Computed values

Calculations on an Al-on-Ga substitution in trigonal intermetallic YCoGa (space group P31m, no. 157) (site fraction 1/9) with HSE06 hybrid DFT (remark: doubtful: the cells may differ in a second way, such as a distortion that only some of them made, so their differences needn't come from the stated change) yield a substitutional energy of -0.33 eV.

With HSE12, we obtain for a Cu-on-Mg substitution in orthorhombic intermetallic Sr4Mg3 (space group Cmmm, no. 65) (site fraction 1/12) a mean density of states in a window of roughly ±0.4 eV centred on E_F of 0.788 states/eV per atom.

Calculations on the neutral N vacancy (site 6 of 8) in monoclinic ordered Ge1.5Si1.5N4 (space group Cc, no. 9) (28-site supercell, all Δμ = 0 relative to the elemental phases) with r2SCAN meta-GGA yield an energy of formation of 4.79 eV.

With r2SCAN+SOC, we obtain for tetragonal intermetallic Mg2ZrRh (space group I4/mmm, no. 139) a mean density of states in a window of roughly ±0.2 eV centred on E_F of 0.491 states/eV per atom.

Calculations on the (11-20) face of trigonal intermetallic Co4PdNi (space group P3m1, no. 156) (7.6 Å thick) with HSE06 hybrid DFT yield a calculated band-gap energy of 0.00 eV.

With HSE06 hybrid DFT, we obtain for the (110) face of triclinic lithium cadmium borate (space group P-1, no. 2) (4.4 Å thick) a surface energy σ of 0.77 J/m².

With HSE06 hybrid DFT, we obtain for the (100) surface of LuB2C (space group Pbam) (13.3 Å film) a work function of 3.27 eV.

With r2SCAN meta-GGA, we obtain for the neutral Ge vacancy (next to 2 Co and 2 Ru) in tetragonal lanthanum cobalt ruthenium germanide La2Co3RuGe4 (space group P-4m2, no. 115) (simulation box of 30 atoms) (remark: doubtful) a total spin moment per cell of 4.929 μ_B.

Calculations on the (100) face of orthorhombic intermetallic SrMgPd (space group Pnma, no. 62) (7.5 Å thick) with DFT (PBEsol) yield a work function of 3.66 eV.

With EAM (force field), we obtain for orthorhombic intermetallic Ag5Au3Al6 (space group Amm2, no. 38) (remark: doubtful: the cell and its end members may not have kept one structure) an enthalpy of mixing ΔH_mix from the I4/mmm end members Au4Al3 and Ag4Al3 of 0.147 meV per atom.

With BEEF-vdW, we obtain for Fe3Pt2Ni3 (space group Pmmm) a mean density of states in a window of roughly ±0.4 eV centred on E_F of 0.821 states/eV per atom, a DOS spin polarization near E_F of -51.35 % and a largest atomic spin magnetic moment of 2.979 μ_B.

Calculations on the neutral Si vacancy (next to 9 Si, 4 Ti and 1 W) in orthorhombic titanium tungsten silicide Ti3WSi8 (space group C222, no. 21) (simulation box of 24 atoms) with DFT (PBEsol) yield a mean density of states in a window of roughly ±0.4 eV centred on E_F of 0.391 states/eV per atom.

Calculations on a Ti-on-vanadium substitution in corundum vanadium sesquioxide (site fraction 1/16) with DFT (PBEsol) yield a cell parameter a of 4.793 Å, a cell parameter along the c axis of 14.22 Å, an average distance from the impurity site to the 6 nearest atoms of 1.995 Å and a volume change per atom of 0.676 %.

With r2SCAN+D3(BJ)-ATM, we obtain for the (010) face of orthorhombic HfTi2GeO8 (space group Immm, no. 71) (9.7 Å thick) a calculated band-gap energy of 1.86 eV.

With optPBE-vdW, we obtain for La3Pt2In3 (space group P-62m) a mean density of states in a window of roughly ±0.2 eV centred on E_F of 0.731 states/eV per atom.

Calculations on the (101) face of tetragonal magnesium lanthanum nitride MgLa2N2 (space group I4/mmm, no. 139) (10.8 Å thick) with HISS+SOC (remark: doubtful: it includes the strain energy of another functional's geometry) yield a surface energy σ of 1.14 J/m².

Calculations on neutral antisite vanadium on the Se sublattice in a sheet of vanadium diselenide (vanadium-rich, 36 atoms/cell) with DFT (PBEsol) yield an energy of formation of 1.92 eV.

Calculations on a Pb-on-Sn substitution in trigonal hafnium zirconium tin selenide HfZr2SnSe8 (space group P-3m1, no. 164) (site fraction 1/4) with optB88-vdW (remark: doubtful: it includes the strain energy of another functional's geometry) yield a substitutional energy of 1.03 eV.

Calculations on neutral antisite Al on the P sublattice (site 2 of 5) in monoclinic AlB6P5As2 (space group Cm, no. 8) (simulation box of 42 atoms) with HSE06 hybrid DFT yield a mean density of states in a window of roughly ±0.4 eV centred on E_F of 0.062 states/eV per atom.

Calculations on a (0001) film of intermetallic Zr2CuZn6 (about 11 Å thick, orientation given in the ordered crystal's axes, with magnesium in place of the outermost zinc) with N12 yield a work function of 3.81 eV.

Calculations on the neutral Cu vacancy in Heusler TiCu2In (space group Fm-3m, no. 225) (32-site supercell, all Δμ = 0 relative to the elemental phases) with r2SCAN meta-GGA yield an energy of formation of 0.44 eV.

Calculations on hexagonal manganese nickel antimonide MnNi6Sb (space group P-6m2, no. 187) with r2SCAN meta-GGA (remark: not the ground state) yield a mean density of states in a window of roughly ±0.4 eV centred on E_F of 0.748 states/eV per atom, a DOS spin polarization near E_F of -41.07 % and a largest atomic spin magnetic moment of 3.876 μ_B.

With r2SCAN meta-GGA, we obtain for a Sn-on-Ga substitution in tetragonal intermetallic Zr4ZnGa (space group I422, no. 97) (site fraction 1/4) a substitutional energy of 0.16 eV.

Calculations on the (11-20) face of rhombohedral radium tungsten fluoride RaWF6 (space group R-3m, no. 166) (3.8 Å thick) with r2SCAN meta-GGA yield an average nearest-neighbor distance of 2.067 Å, a film thickness measured between the outermost atomic centers of 2.754 Å and a minimum nearest-neighbour distance of 1.944 Å.